* O(2×2)/Ru(0001) surface with hcp-site O at 1/4 ML coverage, surface O atom (bonded to 3 Ru, and to Al of the adsorbate; 0.1 Å above the adsorbate-free surface's top heavy atom) beside intact adsorbed Al(NMe2)3, coverage 0.99 per nm²: r2SCAN on r2SCAN+rVV10 geometries ground-state q$_{Bader}$(O) -1.20 e, Bader charge on O in the core-hole state, including the charge of the hole -0.82 e
* bare anatase TiO2(101), O atom (in ClMoO2; bonded to Mo, and to Ti of the surface) of the adsorbed product of the step MoO2Cl2 → MoO2Cl* + Cl*, coverage 0.86 per nm²: r2SCAN on r2SCAN+rVV10 geometries (remark: the product may have lower forms) ground-state q$_{Bader}$(O) -0.94 e, Bader charge on O in the core-hole state, including the charge of the hole -0.62 e, change in adsorbate Bader electron population from the ground state to the core-hole state (overestimates electron transfer) 0.34
* α-cristobalite SiO2(101) with 4.9 single silanols per nm², O atom (in Br2HHfO; bonded to H and Hf; donating an H bond to O) of the adsorbed product of the step O-HfBr3* + H2O → O-HfBr2(OH)* + HBr (earlier: HfBr4 binds at O-H and loses Br as HBr), coverage 0.61 per nm²: r2SCAN on r2SCAN+rVV10 geometries (remark: the product may have lower forms) ground-state q$_{Bader}$(O) -1.33 e, Bader charge on O in the core-hole state, including the charge of the hole -0.80 e, change in adsorbate Bader electron population from the ground state to the core-hole state (overestimates electron transfer) 0.15
* TiN(001)/amorphous HfO$_2$/TiN(001) with an excess of 5.2 O atoms nm⁻², O atom (bonded to 1 Si at 1.66 Å and 2 Hf at 2.23 to 2.27 Å; bonded to the added Si; 2.0 Å into the amorphous HfO2 from the electrode's outer plane) at Si on Ti's site (0.9 Å outside the electrode's outer plane) in a stack: DFT-r2SCAN (remark: one small model of the interface; the stack has a lower, rebuilt form; includes a wider rearrangement of the stack; atoms move off their sites) q$_{Bader}$(O) in the ground state -1.54 e, screening charge (electrons gained) on the core-hole atom in bands within roughly 1 eV of E$_F$ 0.00
* monoclinic HfO$_2$, Cu atom occupying a Hf lattice site (CuHf), charge -3: DFT-r2SCAN O Bader charge averaged over 3 atoms located 3.1 Å from the center of the defect -1.31 e, Hf Bader charge (one atom, 3.3 Å from the defect center) 2.64 e, Hf Bader charge (one atom, 3.4 Å from the defect center) 2.63 e, Hf Bader charge averaged over 3 atoms located 3.5 Å from the center of the defect 2.64 e, Hf Bader charge (one atom, 4.0 Å from the defect center) 2.62 e
* monoclinic Ga$_2$O$_3$, Sc atom occupying a Ga lattice site (ScGa), charge 0, on the Ga site with 6 O at 1.94 to 2.07 Å: DFT-r2SCAN O Bader charge averaged over 3 atoms located 2.0 Å from the center of the defect -1.31 e, O Bader charge (one atom, 2.1 Å from the defect center) -1.33 e, O Bader charge averaged over 2 atoms located 2.2 Å from the center of the defect -1.33 e, Ga Bader charge averaged over 2 atoms located 3.1 Å from the center of the defect 2.00 e, Ga Bader charge averaged over 2 atoms located 3.2 Å from the center of the defect 2.00 e, Ga Bader charge averaged over 3 atoms located 3.3 Å from the center of the defect 1.91 e
* ordered Hf$_{0.5}$Zr$_{0.5}$O$_2$ in Pc, Al atom occupying a Zr lattice site adjacent to a C atom occupying an O lattice site (AlZr–CO), polar orthorhombic phase, Hf and Zr in alternate (001) planes, charge +3, on the O site with 2 Zr at 2.04 to 2.16 Å and 1 Hf at 2.13 Å, atom: O with 1 C at 1.29 Å, 1 Zr at 2.17 Å and 1 Hf at 2.46 Å, 1.3 Å from the defect: DFT-r2SCAN O Bader charge q (ground state) -1.28 e, change in O Bader charge relative to the perfect crystal 0.04 e
* Si(100)-2×1 surface saturated with H–Si–Si–OH dimers, all oriented the same way within a row, surface O atom (bonded to 2 Si; 1.4 Å below the adsorbate-free surface's top heavy atom) beside reacted H2O2 (split into 2 × OH (on Si)), coverage 0.85 per nm²: r2SCAN on r2SCAN+rVV10 geometries (remark: other products may be lower) ground-state q$_{Bader}$(O) -1.63 e, Bader charge on O in the core-hole state, including the charge of the hole -0.96 e
* zincite (ZnO), Ag atom occupying a Zn lattice site adjacent to a missing O atom (AgZn–VO), charge +1, atom: O with 3 Zn at 1.93 to 1.94 Å and 1 Ag at 2.28 Å, 2.3 Å from the defect: DFT-r2SCAN O Bader charge q (ground state) -1.23 e, change in O Bader charge relative to the perfect crystal 0.04 e
* amorphous HfO2 between W(110) electrodes with 6.2 more O per nm², O atom (bonded to 3 W at 2.09 to 2.15 Å and 1 Hf at 2.25 Å; 1.4 Å outside the electrode's outer plane) in a stack: DFT-r2SCAN (remark: one small model of the interface; the stack has a lower, rebuilt form) q$_{Bader}$(O) in the ground state -1.25 e
* hydroxylated α-Al2O3(0001), with 15.3 bridging OH per nm², surface O atom (bonded to H and Al, and to Mo of the adsorbate; donating an H bond to O; 0.5 Å above the adsorbate-free surface's top heavy atom) beside intact adsorbed MoF6, coverage 0.73 per nm²: r2SCAN on r2SCAN+rVV10 geometries (remark: a bond of the surface opens; less sure, as electrons probably drifted into a level that the hole pulls down) Bader charge on O in the core-hole state, including the charge of the hole -0.82 e
* bixbyite In2O3 in Ia-3, Al on In's site next to interstitial H, charge +1, on the In site with 6 O at 2.18 Å, atom: O with 1 H at 0.98 Å, 1 Al at 2.05 Å, 3 In at 2.29 to 2.62 Å and 1 O at 2.59 Å, 1.0 Å from the defect: DFT-r2SCAN O Bader charge q (ground state) -1.42 e, change in O Bader charge relative to the perfect crystal -0.13 e
* monoclinic ZrO2 in P21/c, interstitial Zr, charge +2, atom: O with 4 Zr at 2.12 to 2.23 Å, 2.1 Å from the defect: DFT-r2SCAN O Bader charge q (ground state) -1.34 e, change in O Bader charge relative to the perfect crystal -0.04 e
* amorphous Al2O3 between Mo(110) electrodes with 6.2 more O per nm², O atom (bonded to 1 Al at 1.87 Å and 3 Mo at 2.06 to 2.29 Å; 2.9 Å from the defect's centre; 1.4 Å outside the electrode's outer plane) at interstitial H (1.1 Å outside the electrode's outer plane) in a stack: DFT-r2SCAN (remark: one small model of the interface; the stack has a lower, rebuilt form) q$_{Bader}$(O) in the ground state -1.34 e
* InGaZnO$_4$ in P2/m, Nb atom occupying a Ga lattice site (NbGa), Ga and Zn ordered in rows, charge +2, atom: O with 1 Nb at 1.84 Å and 2 Zn at 2.04 Å, 1.8 Å from the defect: DFT-r2SCAN O Bader charge q (ground state) -1.18 e, change in O Bader charge relative to the perfect crystal 0.12 e
* W(110) (clean surface), O atom (bonded to C; one of 3 alike) of intact adsorbed Mo(CO)6, coverage 0.88 per nm²: r2SCAN on r2SCAN+rVV10 geometries (remark: at best metastable, as a reacted form is lower; a charge-transfer final state, so the main line may lie higher) Bader charge on O in the core-hole state, including the charge of the hole -0.72 e, change in adsorbate Bader electron population from the ground state to the core-hole state (overestimates electron transfer) 0.91